Simulation summary

ordered PbZr0.8Ti0.2O3 in Cm, Nb(Ti) center, Δμ at the growth limit of lowest defect ΔH_f / r²SCAN with HSE06 band edges (remark: further charges may be stable) / defect formation enthalpy with the Fermi energy at midgap: -0.37 eV
anatase TiO2 in I41/amd, interstitial Si, in the growth that favours it most / r²SCAN with HSE06 band edges (remark: further charges may be stable) / defect formation enthalpy with the Fermi energy at midgap: -6.21 eV
GaAlSb2 in R3m, interstitial Al, in the growth that favours it most / r²SCAN+rVV10 with HSE06 band edges (remark: further charges may be stable) / defect formation enthalpy with the Fermi energy at midgap: 1.59 eV
RbBaScSi3O9 in P2_1/c, La(Ba) center, Δμ at the growth limit of lowest defect ΔH_f / r²SCAN with HSE06 band edges (remark: further charges may be stable) / defect formation enthalpy with the Fermi energy at midgap: -0.44 eV